DFT results

crystal & case & functional & net magnetic moment μ [Bohr magnetons per atom] \\
\hline
(111) face-centered cubic nickel surface & 4.0-Å-thick slab & AM05 & 0.68 \\